| crystal | symmetry | theory | average atomic basin volume of titanium from Bader analysis [Å^3] | average atomic basin volume of tantalum from Bader analysis [Å^3] | average atomic basin volume of iridium from Bader analysis [Å^3] |
|---|---|---|---|---|---|
| Ti4TaIr | C2/m, #12 | r2SCAN | 11.9 | 22.9 | 27.4 |